Simulation summary

With r2SCAN on HSE06 geometries, we obtain for a missing aluminum atom in α-alumina (No. 167) (charge -1, spin 1, about C1 symmetry, nucleus: O with 3 Al at 1.76 to 1.86 Å, 2.82 Å from the atom with the most spin) an eQV_zz/h at the ¹⁷O nucleus of 2.05 MHz and a Voronoi atomic spin population ρ of 0.053 electrons. With transition-state theory on r2SCAN+rVV10, we obtain for dicarbonyl(cyclopentadienyl)cobalt adsorbed on a full inhibitor layer of aniline (bound by aniline → C6H6N* + ½ H2; 1.9 per nm²) on bare Ru(0001) (1.57 nm² cell, gas at 10 Pa) (remark: not checked against measurements; with estimated vibrations) a common logarithm of the fraction of sites occupied by the intact molecule at equilibrium at 250 °C, disregarding reactions of 0.0.